Computed values

According to DD-PBE0 on HSE06 geometries, Ruᵢ in α-aluminum oxide (charge -1, spin 1/2, about C1 symmetry) (remark: this charge is never the stable one) has a net spin on all the Al atoms of 0.05 electrons, a net spin on all the O atoms of 0.22 electrons and a net spin on all the Ru atoms of 0.73 electrons.
At the DD-PBE0 on HSE06 geometries level, the (Al_Ga–Fe_Ga) defect complex in beta-gallium(III) oxide (charge +1, spin 2, on the Ga site with 6 O at a mean 2.00 Å and the Ga site with 6 O at a mean 2.00 Å, about C1 symmetry) (remark: the ground state is unsure) shows a net spin on all the Al atoms of 0.00 electrons, a net spin on all the Fe atoms of 3.67 electrons, a net spin on all the Ga atoms of 0.03 electrons and a net spin on all the O atoms of 0.30 electrons.
According to DD-PBE0 on HSE06 geometries, the (Ga_Al–Li_Al) defect complex in wurtzite aluminum nitride in P6₃mc (charge 0, spin 1, about Cs symmetry) has a net spin on all the Al atoms of 0.00 electrons, a net spin on all the Ga atoms of 0.00 electrons, a net spin on all the Li atoms of 0.06 electrons and a net spin on all the N atoms of 1.94 electrons.
At the DD-PBE0 on HSE06 geometries level, the (Al_Hf–Ta_Hf) defect complex in m-hafnia (charge -1, spin 1/2, about C1 symmetry) shows a net spin on all the Al atoms of 0.00 electrons, a net spin on all the Hf atoms of 0.10 electrons, a net spin on all the O atoms of 0.26 electrons and a net spin on all the Ta atoms of 0.65 electrons.
At the HSE06 hybrid DFT level, the (Al_Zr–Si_Zr) defect complex in monoclinic zirconium dioxide in P2₁/c (charge 0, spin 1/2, about C1 symmetry) (remark: a lower, rearranged state exists) shows a net spin on all the Al atoms of 0.00 electrons, a net spin on all the O atoms of 1.03 electrons, a net spin on all the Si atoms of -0.01 electrons and a net spin on all the Zr atoms of -0.02 electrons.